[GLLB-SC] monoclinic Ba2BiTaO6, biaxially strained by -1.5% in the (010) plane: hole conductivity effective mass (directional harmonic mean) = 0.457 m0
[GLLB-SC] WCl6 in R-3, +6.75% shear strain between [1-100] and [11-20] (remark: doubtful): hole conductivity effective mass (directional harmonic mean) = 3.677 m0
[r2SCAN+D3(BJ)] C6H12As2O8 in P-1 (remark: doubtful): hole conductivity effective mass (directional harmonic mean) = 7.371 m0
[HSE06+D3] monoclinic Br4 C6 O6 Ru2 in C2/m, no. 12, [100], [010] shear strain component = +1.2% (remark: doubtful): hole conductivity effective mass (directional harmonic mean) = 5.053 m0
[vdW-DF2] tetragonal O7 Pb2 Sr3 in I4/mmm, no. 139 (remark: doubtful): hole conductivity effective mass (directional harmonic mean) = 0.964 m0
[DFT-PBEsol] keatite (SiO2) in P4_32_12, no. 96, -1.5% uniaxial deformation along [110] (remark: doubtful): hole conductivity effective mass (directional harmonic mean) = 2.867 m0
[DFT-PBEsol] monoclinic ordered CsI1.5Br0.5 in C2/m, no. 12 (remark: doubtful): hole conductivity effective mass (directional harmonic mean) = 1.843 m0
[r2SCAN+D3(BJ)] rhombohedral C1 Cl2 Lu2 in R-3m, no. 166 (remark: doubtful): hole conductivity effective mass (directional harmonic mean) = 0.980 m0
[rev-vdW-DF2] Lu2S3 in R-3m, -1% biaxial strain in the (0001) plane: hole conductivity effective mass (directional harmonic mean) = 0.715 m0, elastic strain energy = 2.108 meV per atom, ⟨σ_∥⟩ (tension positive) = -1.270 GPa
[LAK] orthorhombic Al1 As3 Ga4 Sb2 in Imm2, no. 44, under an applied pressure of 1 GPa: hole conductivity effective mass (directional harmonic mean) = 0.156 m0
[DFT-r2SCAN] trigonal Ge1 Mg1 O6 Zn4 in P3, no. 143 (remark: doubtful): hole conductivity effective mass (directional harmonic mean) = 3.219 m0
[DFT (LDA)] SnTiF6 in Fm-3m: hole conductivity effective mass (directional harmonic mean) = 0.627 m0, G_VRH = 15.64 GPa, polycrystalline Young's modulus (Hill) = 43.53 GPa, single-crystal elastic constant C11 = 161.1 GPa, single-crystal elastic constant C12 = 19.72 GPa
[DFT-r2SCAN] rhombohedral Ir1 Li1 O6 Si2 in R3, no. 146 (remark: doubtful): hole conductivity effective mass (directional harmonic mean) = 3.032 m0
[N12] monoclinic Ba2 Bi2 O5 in P2_1/c, no. 14, under an applied pressure of 4.5 GPa: hole conductivity effective mass (directional harmonic mean) = 1.554 m0
[r2SCAN-L] tetragonal Li2 Mg1 Pb1 S4 in I-42m, no. 121 (remark: doubtful): hole conductivity effective mass (directional harmonic mean) = 0.708 m0
[r2SCAN+D3(BJ)] triclinic C6H11NO2 in P-1, no. 2 (remark: doubtful): hole conductivity effective mass (directional harmonic mean) = 4.131 m0